First-principles data

Y2MgPd2 (P4/mbm) / isotropic Eliashberg theory in r2SCAN / r2SCAN superconducting transition temperature from isotropic Eliashberg theory including any spin-orbit correction: 0.5 K
Ga2SiO4F2 (Pnma) / HSE06 hybrid DFT / computed E$_g$^dir: 6.09 eV / computed band gap in the presence of spin-orbit coupling: 6.09 eV / calculated density: 4.79 g cm⁻³ / energy relative to competing phases: 5 meV atom⁻¹
Sc2Cu5Ga3 (Cmc21), (021) surface / r2SCAN meta-GGA / specific surface energy: 1.47 J/m²
tetragonal NbO$_4$Sr$_2$ (I4/mmm, #139), (102) surface plane / r2SCAN meta-GGA / specific surface energy: 0.94 J/m²